a 5-layer stack of WS2 in AbA BaB CbC BcB CbC stacking, sites lettered from the bottom, anions in capitals by r2SCAN+rVV10 => lattice constant (fixed at the lone layer's) 3.173 Å
5-layer stack of MoS2 in AbA CaC BcB CbC BcB stacking, bottom-up stacking notation, uppercase anions by LDA (remark: not checked against measurements) => lattice constant (fixed at the lone layer's) 3.120 Å, electrostatic potential step (vacuum above minus below) 166.4 mV, out-of-plane 2D polarization (positive upward) 1.473 pC/m
a stack of WS2, MoS2 and WS2 (bottom to top) in AbA CaC AcA stacking, sites lettered from the bottom, anions in capitals, strained to a common lattice by rev-vdW-DF2 (remark: not checked against measurements) => lattice constant 3.168 Å, interlayer binding energy (per interface) 22.66 meV/Å², electrostatic potential step (vacuum above minus below) 61.0 mV, out-of-plane 2D polarization (positive upward) 0.540 pC/m
5-layer stack of WSe2 in AbA BcB AbA BcB CaC stacking, bottom-up stacking notation, uppercase anions by rev-vdW-DF2 (remark: not checked against measurements) => lattice constant (fixed at the lone layer's) 3.299 Å, interlayer binding energy (per interface) 22.47 meV/Å², electrostatic potential step (vacuum above minus below) -106.5 mV, out-of-plane 2D polarization (positive upward) -0.943 pC/m
a 5-layer stack of BN in Ab Bc Cb Ba Ab stacking, sites lettered from the bottom, anions in capitals by optB86b-vdW (remark: not checked against measurements) => lattice constant (fixed at the lone layer's) 2.510 Å, interlayer binding energy (per interface) 25.43 meV/Å², electrostatic potential step (vacuum above minus below) 291.0 mV, out-of-plane 2D polarization (positive upward) 2.577 pC/m
an α-In2Se3-type monolayer of Ga2Se3, at +4% biaxial strain, relaxed from a polar start, fourfold metal below and sixfold above by PBEsol (remark: not checked against measurements) => lattice constant 3.922 Å, thickness between its outer atomic planes 6.15 Å, height of the middle anion above the metals' mean 0.400 Å, out-of-plane 2D polarization (positive upward) -9.490 pC/m, electrostatic potential step (vacuum above minus below) -1.072 V, mean in-plane 2D stress (positive if tensile) 4.16 N/m
a 5-layer stack of H-MoTe2 in AbA BcB CaC AbA BcB stacking, sites lettered from the bottom, anions in capitals by optB86b-vdW (remark: not checked against measurements) => lattice constant (fixed at the lone layer's) 3.518 Å, interlayer binding energy (per interface) 24.94 meV/Å², electrostatic potential step (vacuum above minus below) -229.0 mV, out-of-plane 2D polarization (positive upward) -2.028 pC/m
vertical heterostructure of bottom MoSe<sub>2</sub> (AbA), middle WSe<sub>2</sub> (BaB) and top WSe<sub>2</sub> (AbA) monolayers, atomic planes listed from the bottom, A/B/C for anions, layers strained to share one in-plane unit cell by optB86b-vdW (remark: not checked against measurements) => lattice constant 3.295 Å, interlayer binding energy (per interface) 25.32 meV/Å², electrostatic potential step (vacuum above minus below) 39.6 mV, out-of-plane 2D polarization (positive upward) 0.351 pC/m
2L α-In<sub>2</sub>Se<sub>3</sub> (tetrahedral sides outward, AbBcA/BaCcB → AbBcA/CbAaC sliding), biaxially strained by -2%, stacking written from the bottom layer up, anion sites capitalized by rev-vdW-DF2 (remark: not checked against measurements; a layer's own planes slip at some shifts, so it may keep its form only by symmetry) => lattice constant (fixed at the lone layer's with this strain) 3.976 Å, change in the electrostatic potential step (vacuum above minus below) -55.1 mV, switchable 2D polarization (half the magnitude of the change in the vertical dipole per area) 0.244 pC/m